[revPBE] w-BN (space group P63mc), C substituting for N, 1 in 24 (remark: doubtful): net spin magnetic moment per cell = 0.265 μB, maximum spin magnetic moment on a single atom = 0.053 μB
[HSE03] Al3 As2 P1(11-20) surface (space group P3m1), 5.9 Å film: calculated minimum direct energy gap = 0.852 eV
[SevenNet-0 (machine-learned potential)] Cd1 Mg1 O6 Zn4 (space group Cm): mean atomic volume = 13.1 Å3/atom
[GGA-PBEsol] AsN, sheet: VBM depth below vacuum = 5.15 eV
[LDA] 4H-SiC (space group P63mc), (10-10) surface, 10.7 Å film, hydrogen-capped: E_vac − E_CBM = 2.33 eV
[HSE] Ga1 In3 S3 Se1, freestanding sheet: calculated VBM–CBM gap = 2.82 eV
[vdW-DF-C09] PdSb2 (space group Pa-3) (remark: doubtful: it includes the strain energy of another functional's geometry): formation enthalpy = -0.27 eV per atom
[LDA] C2 Si1(11-20) surface (space group P3m1), 5.9 Å film: calculated VBM–CBM gap = 0.35 eV
[GGA-PBE] C54 TiSi2(0 1 0) surface, 4.1 Å film: DOS near E_F (about ±0.2 eV) = 0.769 states/eV per atom
[r²SCAN] Bi2 Cs1 F8 Rb1 (space group P2/m): mean atomic volume = 19.1 Å3/atom
[r²SCAN] CaF2-type CoSi2(1 1 1) surface, 9.3 Å film: density of states at the Fermi energy = 0.673 states/eV per atom
[GGA-PBEsol] Li1 Mg1 Sn1(1 1 0) surface (space group F-43m), 6.7 Å film: surface energy = 0.62 J/m^2
[PBE+D3(BJ)] CdI2-type HfS2: calculated minimum direct energy gap = 1.801 eV
[SevenNet-0 (machine-learned potential)] Mn1 Zn1 (space group Pm-3m), neutral vacant Mn site (Va(Mn)), 32-atom cell, Mn-rich: formation energy E_f = 0.31 eV
[r²SCAN] Pb2CaWO6 (space group I4/m): formation enthalpy = -2.15 eV per atom
[PBE+D3(BJ)] Ga6 S1 Se3 Te2 (space group P321): reciprocal of the direction-averaged inverse hole effective mass = 0.192 m0, formation energy referenced to the P-6m2 phases of Ga2TeSe and Ga2SSe = -6.684 meV per atom
[GGA-PBE] Al1 B2 Ga1 N6 Sc2 (space group Cm) (remark: doubtful): conduction-band effective mass = 1.13 m0
[revPBE] Pd2 Zn1 (space group Pnma) (remark: doubtful): DOS near E_F (about ±0.4 eV) = 0.346 states/eV per atom
[GGA-PBEsol] Pb2SSe (space group R-3m), (11-20) surface, 8.6 Å film: E_vac − E_CBM = 3.50 eV
[RPBE] Ge1 N4 Si2 (space group Pm), neutral vacant Si site (Va(Si)) (site 2 of 4), 28-atom cell: net spin magnetic moment per cell = 4 μB, maximum spin magnetic moment on a single atom = 0.860 μB
[vdW-DF] Ir1 O4 Ti1 (space group Cmmm), Cl dopant on an O site (Cl(O)) (next to 1 Ir and 2 Ti), 1 in 16: DOS near E_F (about ±0.4 eV) = 0.349 states/eV per atom
[HSE06@PBE] ordered Ge0.5Si0.5O2(1 0 0) surface (space group P-421m), 6.5 Å film: E_vac − E_CBM = 4.98 eV
[PET-OMat-S (machine-learned potential)] As1 Ga3 P1 Sb1 (space group P1): mean atomic volume = 24.7 Å3/atom
[GGA-PBEsol] Li4 N2 Sr1(1 1 0) surface (space group I41/amd), 4.0 Å film: average nearest-neighbor distance = 1.984 Å, film thickness t from the outermost nuclear positions = 3.191 Å, min. internuclear distance = 1.807 Å